{"formula": "SnV2S2Se4", "sg": "C2/m", "xc": "HSE06+D3(BJ)", "calculated energy band gap [eV]": 0.00}
{"formula": "Zr2VReGe2", "sg": "P-4m2", "xc": "PBEsol+DMFT", "largest screened d-shell local moment in the paramagnetic phase [μ_B]": 0.205, "largest instantaneous d-shell moment m_inst [μ_B]": 1.776, "effective mass enhancement": 1.080}
{"formula": "C6H14N4O4Te2", "sg": "P-1", "case": "pressure: 1 GPa", "xc": "DD-RSH-CAM", "calculated minimum direct band gap [eV]": 3.892}
{"formula": "FeRu3", "sg": "Pmm2", "xc": "RPA@r²SCAN", "ΔH_f [eV/atom]": 0.06}
{"formula": "NbIr3Ga2", "sg": "P4/mmm", "case": "pressure: 5 GPa", "xc": "PBEsol", "bulk modulus B [GPa]": 287}
{"formula": "GdOCl", "sg": "P4/nmm", "xc": "HSE06", "remark": "doubtful: it includes the strain energy of another functional's geometry", "ΔH_f [eV/atom]": -3.20, "expt.": "formation enthalpy -979 kJ/mol (298 K)"}
{"formula": "KYIn2Cl6", "sg": "R3", "case": "strained +1.5% in shear between [1-100] and [0001]", "xc": "HSE06", "remark": "doubtful", "average electron effective mass [m_e]": 0.89}
{"formula": "ZrV2", "sg": "P6/mmm", "xc": "PBEsol", "ΔH_f [eV/atom]": 0.35}
{"formula": "MgLa4Ag2Zn", "sg": "R-3m", "case": "+1% strain along [0001], no Poisson relaxation", "xc": "r²SCAN+D3(BJ)-ATM", "electronic density of states near the Fermi level (within about 0.2 eV) [states/eV per atom]": 1.032, "strain energy per atom [meV/atom]": 0.726, "uniaxial stress (+ tensile, − compressive) [GPa]": 0.798}
{"formula": "ScAsS", "sg": "P4/nmm", "xc": "PBEsol", "wavenumber of the lowest-lying optical phonon at the Brillouin zone centre (negative if imaginary) [cm-1]": 60.43}
{"formula": "Pb3Nb2O8", "sg": "R-3m", "case": "lattice parameters set to Ba3Nb2O8 values", "xc": "optB88-vdW", "average electron effective mass [m_e]": 1.64}
{"formula": "Ti3Cu", "sg": "Pm-3m", "case": "lattice parameters set to Zr3Cu values", "xc": "r²SCAN", "net magnetization [μ_B/atom]": 1.31}
{"formula": "Cu5AgSe", "sg": "P4/mmm", "xc": "HISS", "V/N [Å3/atom]": 14.8}
{"formula": "IrCuAl", "sg": "Imma", "xc": "r²SCAN", "ΔH_f [eV/atom]": -0.29}
{"formula": "WMoAs2Br2", "sg": "P3m1", "xc": "evGW0@PBEsol", "calculated minimum direct band gap [eV]": 1.298}
{"formula": "Ca2CdPBi", "sg": "Cmc2_1", "case": "-1.5% strain applied along the [100] axis", "xc": "GAM", "strain energy per atom [meV/atom]": 1.358, "uniaxial stress (+ tensile, − compressive) [GPa]": -0.896}